| Formula | Space group | Method | Result |
|---|---|---|---|
| Zn₂OSe | I4̄2d | HSE06 | calculated lowest direct bandgap 1.84 eV; calculated Eg^SOC 1.81 eV |
| Ba2YPaO6 | C2/m | r²SCAN | stiffness matrix element C44 46.1 GPa; stiffness matrix element C55 63.2 GPa; stiffness matrix element C66 44.1 GPa; stiffness matrix element C15 -2.8 GPa; stiffness matrix element C25 -9.9 GPa; stiffness matrix element C35 -11.7 GPa |
| InPt₄Sr₂As₃ | P4̄m2 | r²SCAN | Fermi-level DOS including spin-orbit effects 0.52 per eV per atom |
| TiAg₃Y₃Se₈ | R3̄m | r2SCAN+rVV10 | selenium 4p band centre (filled states only, valence band top at zero) -2.61 eV |